DFT results

With optB88-vdW//r²SCAN+rVV10, we obtain for the reaction HfCp(NMe2)3 → Hf(C5H5)(NMe2)2* + NMe2* (HfCp(NMe2)3 = (cyclopentadienyl)tris(dimethylamido)hafnium) at a full inhibitor layer of pyridine (bound by pyridine → C5H4N* + ½ H2; 4.7 per nm²), less one molecule per cell, on bare W(110) slab (1.48 nm² cell) (remark: not checked against measurements; a structure isn't fully relaxed; from a constrained structure, not a true saddle; the inhibitors move aside, over an unknown barrier) a transition-state energy relative to the separated reactants of 2.35 eV, an E_TS − E_IS, with the adsorbed state as initial state (IS) of 3.48 eV and a transition-state energy difference between the inhibited and uninhibited surfaces (inhibited − uninhibited, each at its best site) of 4.58 eV.